With DFT-PBEsol, we obtain for CoAgF₄(010) surface (space group Cmmm) (14.5-Å-thick slab) (remark: not the ground state) a calculated bandgap energy of 0.00 eV.